Calculated properties

When Bi2PoTeSe in R-3m is calculated with r2SCAN+rVV10, the net moment is 0.00 μB per atom. When NiZn2Mg2O5 in R-3m is calculated with r2SCAN+U (remark: the magnetic order is undecided), the net moment is 0.00 μB per atom. We ran r2SCAN+U on NiSO4 (nickel sulphate) in Pnma and found that its net moment is 0.00 μB per atom. When Ge3O5 in Pmmn is calculated with r2SCAN, the net moment is 0.00 μB per atom. We ran r2SCANh on PtLi2S3 in P-31m and found that its net moment is 0.00 μB per atom. When AgGe4As3 in P-43m is calculated with r2SCAN, the net moment is 0.00 μB per atom. We ran r2SCAN on Ag2SiO5 in P4/mmm and found that its net moment is 0.22 μB per atom. When Bi2Ni3S2 in Pmmn is calculated with r2SCAN+rVV10, the net moment is 0.00 μB per atom. We ran r2SCAN on YCrMoN4 in P21/m and found that its net moment is 0.00 μB per atom. When eringaite (calcium scandium silicate) is calculated with r2SCAN, the net moment is 0.00 μB per atom. When OsNbO4 in I41md is calculated with r2SCAN, the net moment is 0.00 μB per atom. When GaSi3 in P-3 is calculated with r2SCAN, the net moment is 0.00 μB per atom. When cristobalite-type boron orthophosphate is calculated with PBE0, the net moment is 0.00 μB per atom. When Cu5Si3 in C2/m is calculated with r2SCAN, the net moment is 0.00 μB per atom. When BiTa3O9 in P21/m is calculated with HSE06, the net moment is 0.00 μB per atom. When WV6O12 in R-3 is calculated with r2SCAN, the net moment is 0.00 μB per atom. We ran r2SCAN on Ni3SnN in Pm-3m and found that its net moment is 0.00 μB per atom. When Fe2ThB2 in I4/mmm is calculated with r2SCAN, the net moment is 0.00 μB per atom. When Gd2SiO5 in P21/c is calculated with r2SCAN (remark: the magnetic order is undecided), the net moment is 0.00 μB per atom. When CuAgY2O4 in P-1 is calculated with r2SCAN, the net moment is 0.00 μB per atom. We ran r2SCAN+U+rVV10 on ScV2O6 in Cm (remark: the magnetic order is undecided) and found that its net moment is 0.11 μB per atom. We ran r2SCAN on MnNiO3 in R3c and found that its net moment is 0.20 μB per atom. In the lab, MnNiO3 (ilmenite, R-3) shows a saturation moment per atom of 0.14 μB (approximate, per formula unit). When ordered CdTe0.25Se0.75 in Pmm2 is calculated with r2SCAN+rVV10, the net moment is 0.00 μB per atom. When TiSi3 in P4/nmm is calculated with r2SCAN, the net moment is 0.00 μB per atom. When CrO (chromium monoxide) in P42/mmc is calculated with r2SCAN+U, the net moment is 0.00 μB per atom. When Sn2GaCoSb3 in P-1 is calculated with r2SCAN+rVV10, the net moment is 0.00 μB per atom. When HfSc2Si in I-4 is calculated with r2SCAN (remark: the magnetic order is undecided), the net moment is 0.26 μB per atom. We ran r2SCAN on Ni3Ba3As4 in C2/m and found that its net moment is 0.00 μB per atom. We ran r2SCAN+U on Y2Ni2Te3O12 in C2/m and found that its net moment is 0.00 μB per atom. When BiTa7P in Pmmn is calculated with r2SCAN+rVV10, the net moment is 0.00 μB per atom. When Ti2Zn2O5 in Cmc21 is calculated with r2SCAN+U, the net moment is 0.00 μB per atom. We ran r2SCAN on Fe6Sc3YSi2 in P3m1 and found that its net moment is 0.00 μB per atom.